Simulation summary

Calculations on the reaction N(CH3)2* → CH3NCH2* + H* on Ru(0001) with r²SCAN+rVV10//rev-vdW-DF2 (remark: the same calculation in rev-vdW-DF2 missed its lab check) yield an activation barrier from the adsorbed reactant of 0.44 eV.